{"compound": "amorphous HfO2 surface with an OH density of 6.7 nm⁻²", "system": "reaction C6H5S* + H* → PhSH at a full inhibitor layer of benzenethiol (bound by PhSH + OH* → C6H5S* + H2O; 4.2 per nm²), cell footprint 1.19 nm²", "method": "r²SCAN+rVV10", "remark": "one patch of a glass that a learned potential made", "H–S separation at the saddle point for the bond that forms [angstrom]": 1.55, "d_TS(O–H) of the bond cleaved in the reaction [angstrom]": 1.36, "d_TS(S–Hf) of the bond cleaved in the reaction [angstrom]": 2.72, "lower bound for the imaginary normal-mode frequency of the first-order saddle point [cm-1]": 835, "ZPE correction to the barrier [eV]": -0.15}
{"compound": "amorphous Al2O3 with 7.2 OH per nm²", "system": "reaction C2H5S* + H* → EtSH at a full inhibitor layer of ethanethiol (bound by EtSH + OH* → C2H5S* + H2O; 4.5 per nm²), 1.11 nm² cell", "method": "r²SCAN+rVV10", "remark": "an unconfirmed saddle; one patch of a glass that a learned potential made; the slab has a lower form", "H–S separation at the saddle point for the bond that forms [angstrom]": 1.41, "d_TS(O–H) of the bond cleaved in the reaction [angstrom]": 1.81, "d_TS(S–Al) of the bond cleaved in the reaction [angstrom]": 2.40, "lower bound for the imaginary normal-mode frequency of the first-order saddle point [cm-1]": 45}